compound	symmetry	system	theory	remark	result
OH-terminated α-cristobalite SiO2(101) with 4.9 single Si-OH groups per nm²	-	band of the bend of CH bonded to two C and Ru (mixed with the C-C stretch of CH bonded to two C and Ru; the highest in wavenumber of 5 such; 2 modes per cell) at the reacting site before the step O-Ru(C5H5)* + HCOOH → O-Ru(O2CH)* + CpH (earlier: RuCp2 binds at O-H and loses Cp as CpH), 1.6 nm² cell	r²SCAN+rVV10	such values missed their lab check in r2SCAN+rVV10	harmonic wavenumber of the band's lowest mode 1407 cm-1; harmonic wavenumber of the band's highest mode 1427 cm-1
Ni3Si	Pm-3m	L12 structure, in tension along [111], other stresses relaxed	r²SCAN	this method missed its lab check; in r2SCAN an instability sets in before the peak	ideal tensile strength (first peak of the true stress) 34.4 GPa; ratio of the ideal strength to the Young's modulus 0.091
amorphous In-Ga-Zn oxide (In:Ga:Zn = 3:2:1)	-	Ga atom (bonded to 4 O; 2.36 Å from the defect) at an O vacancy (charge +2; the missing O was bonded to 1 In and 2 Ga; nearest metals In at 2.3 Å, Ga at 2.3 Å, Ga at 2.4 Å, In at 2.9 Å and In at 3.4 Å)	LAK on r²SCAN geometries	such values missed their lab check; a learned potential made the glass; includes a lasting rearrangement of the glass	quadrupole coupling C_Q of ⁷¹Ga -26.9 MHz
hexagonal La2O3	P-3m1	Ge on La's site next to Si on La's site, charge -1, spin 1/2, about C1 symmetry, nucleus: La with 7 O at 2.39 to 2.88 Å, 3.48 Å from the atom with the most spin	DD-PBE0 on HSE06 geometries	this charge is never the stable one; the isotropic part lacks core polarization	isotropic ¹³⁹La hyperfine coupling a 62.7 MHz; axial ¹³⁹La hyperfine coupling b (A∥ = a + 2b) 12.8 MHz